First-principles data

layered hexagonal (held flat) AlN with Zn on 18.8% of the cation sites and compensating vacancies on 6.25% of the N sites (stress-free, one quasi-random Al39Zn9N45 cell) was studied in r2SCAN (remark: not checked against measurements), where its lattice constant a equals 3.337 Å and its lattice constant c equals 4.191 Å.

Within B2GP-PLYP-D3(BJ)//ωB97X-D3(BJ), the electron-impact fragmentation of HfH₂F gas into the cation HfH₂⁺ and the atomic anion F⁻ (remark: not checked against measurements; a structure keeps a stray imaginary mode) is found to have a minimum energy thermochemically required for the reaction at 0 K of 10.75 eV.

Within transition-state theory on optB88-vdW//r2SCAN+rVV10, the reaction [C5HF6O2]* + Hf(NMe2)4 → NMe2* + [C5HF6O2]Hf(NMe2)3* (Hf(NMe2)4 = tetrakis(dimethylamido)hafnium) at a full inhibitor layer of hexafluoroacetylacetone (enol) (bound by Hhfac + OH* → C5HO2F6* + H2O; 2.5 per nm²) on a-HfO₂ (6.7 OH/nm²) (in-plane cell area 1.19 nm², pressure of the gas 10 Pa) (remark: not checked against measurements; from a constrained structure, not a true saddle; one patch of a glass that a learned potential made; with estimated vibrations) is found to have a log10 of the surface reaction rate constant relative to the adsorbed state, k in s⁻¹, T = 250 °C of -25.5.

The reaction Mg-O + H2O → Mg-OH + H-O of one molecule with one Mg-O bond in amorphous MgAl2O4 (at one 2.14 Å bond picked for a low product, with the attacked Mg bonded to 5 O, and the leaving O to 2 Al and 2 Mg at angles of 106°, 116° and 130° to the bond) was studied in PBE0-D3(BJ) on r2SCAN+rVV10 geometries (remark: not checked against measurements; a learned potential made the glass; other bonds change too; the search is unsure in glasses with a metal; includes a lasting rearrangement of the glass), where its energy of the molecular precursor state relative to the gas-phase molecule plus the empty glass equals -0.31 eV.

an extra Co atom in amorphous CaMgSi2O6 (charge -1, Fermi level at mid-gap, mean over cells' lowest sites) was studied in PBEsol on r2SCAN geometries (remark: not checked against measurements; a learned potential made the glass; an electronic state is unsure; this method may prefer other sites), where its solution energy with bulk cobalt as the reference state equals 4.38 eV and its solution energy (atomic Co reference) equals -1.44 eV.

An In atom (with a share of the trapped electrons; neighbours O at 2.10, 2.10, 2.16, 2.43 and 2.59 Å; nearest metal Ga at 2.60 Å; 2.71 Å from the defect) at interstitial H (charge -1; as a hydroxyl; nearest metals Zn at 2.4 Å, In at 2.7 Å, Ga at 2.7 Å, Zn at 2.7 Å and In at 2.8 Å) in amorphous In-Ga-Zn-O (In:Ga:Zn = 1:3:2) was studied in r2SCAN (remark: not checked against measurements; a learned potential made the glass; metals trap two of the electrons, and in HSE06 such forms are almost never as stable as charge +1; includes a lasting rearrangement of the glass; without the cell's charged background, about 0.2 eV higher per unit of positive charge; with the core hole its sign may differ), where its In 1s binding energy shift in the initial-state approximation, relative to the In mean in the pristine film equals -0.37 eV and its defect-induced initial-state shift in the In 1s binding energy of the same atom equals -0.77 eV.

Within binary-encounter-Bethe (BEB) theory on Hartree-Fock orbitals with an ωB97M-V threshold, gaseous cyclopentanone (remark: not checked against measurements) is found to have an electron-impact TICS at 70 eV of 12.5 Å², an electron-impact TICS at 100 eV of 12.4 Å², an electron-impact TICS at 200 eV of 10.2 Å², an electron-impact TICS at 500 eV of 6.07 Å² and an electron-impact TICS at 1000 eV of 3.71 Å².

Within HSE06-D3//r2SCAN+rVV10, SiH₂Cl₂(ads) on bare β-phase Si₃N₄(0001) (coverage 0.67 per nm², reacted: split into SiH2Cl (on N and Si) and Cl (on Si), 1 Si-Cl bond opened) (remark: not checked against measurements; the surface is metastable, as it has a lower form; other products may be lower) is found to have an E_ads for reactive adsorption from the gas phase (negative if exothermic) of -4.28 eV.

Within rev-vdW-DF2, an ordered monolayer of the carboxylic acid C19H38O2 (R-COOH → RCOO* + H*, R = octadecyl, H* on a surface anion) on bare monoclinic ZrO2(-111) (4.51 molecules per nm², 2 per cell) (remark: this kind of calculation missed its lab check) is found to have a monolayer height, measured from the uncoated surface's highest atom to the molecules' highest atom with H omitted of 19.0 Å.

the second transition state in the aqueous cleavage of the Si-C bond of Si(OSiH3)3-CH3 (a cluster model of a low-k organosilicate) by two HF (3 further explicit waters, etchant at 1 mol/L, its parts already together, associative path; at this point: Si-C breaks and 2 H transfers) was studied in B3LYP-D4/C-PCM, where its d(Si–C) for the bond to the leaving group equals 2.064 Å and its magnitude of the imaginary wavenumber equals 1036 cm⁻¹.

Within r2SCAN+rVV10//rev-vdW-DF2, Si₃H₈ on Si-terminated CoSi₂(111) (remark: the same calculation in rev-vdW-DF2 missed its lab check on binding energies; an adsorbed state has a lower form, perhaps behind a barrier) is found to have a harmonic free energy of adsorption at 10 Pa and 200 °C of 0.74 eV, a harmonic free energy of adsorption at 10 Pa and 300 °C of 0.99 eV and a harmonic free energy of adsorption at 10 Pa and 400 °C of 1.23 eV.

the gas-phase Cl-loss channel [InCl(OH)₂]⁺ → [In(OH)₂]⁺ + Cl was studied in ωB97M-V//ωB97X-D3(BJ) (remark: not checked against measurements), where its dissociation energy D_0 equals 1.04 eV.

Within DD-PBE0, N on O's site in amorphous Ga-Zn oxide (Ga:Zn = 5:1) (at an O site originally bonded to Ga at 1.87 Å, Ga at 1.93 Å, Ga at 1.95 Å) (remark: a learned potential made the glass; not checked against measurements, and a related check on crystals missed; one site in one model) is found to have a charge-state transition level (−/+) under the CBM of 1.96 eV and a charge-state transition level (−/+) referenced to the VBM of 2.69 eV.

The reaction O-AlMe(OiPr)* + O3 → O-Al(OiPr)(CH2-OOOH)* (oxidant's insertion; following O-H* + AlMe2(OiPr) → O-AlMe(OiPr)* + CH4; the grafted Al is bonded to one O and one OH of the surface) on low-cristobalite SiO₂(101) with 4.9 single silanol groups per square nanometre (surface supercell of 1.63 nm²) was studied in HSE06-D3(BJ)//r2SCAN+rVV10 (remark: not checked against measurements; one determinant describes ozone poorly), where its activation energy from the adsorbed state equals 0.52 eV, its ETS − E(separated reactants) equals 0.24 eV, its backward reaction barrier equals 2.09 eV and its ΔE‡_overall, largest rise from any state to a subsequent one equals 0.52 eV.

Within r2SCAN, a single C atom inserted into amorphous W₂N (in one cell, at the most stable site, with nearby atoms W 2.04, W 2.05, W 2.17, W 2.21, W 2.22, W 2.42 Å away) (remark: a learned potential made the glass) is found to have a carbon vibrational wavenumber in the fixed host (lowest of three modes) of 498 cm⁻¹, a vibrational wavenumber of C in the frozen host (intermediate of three modes) of 541 cm⁻¹ and a highest of the three C vibrational frequencies with host atoms fixed of 774 cm⁻¹.

the gas-phase silylation reaction CrO₂Cl₂ + Si₂H₆ → CrO₂(SiH₃)Cl + SiH₃Cl was studied in PBE0-D3(BJ)//ωB97X-D3(BJ) (remark: not checked against measurements; a species has a lower, rearranged form), where its heat of reaction ΔH at 298 K equals -39.4 kJ/mol.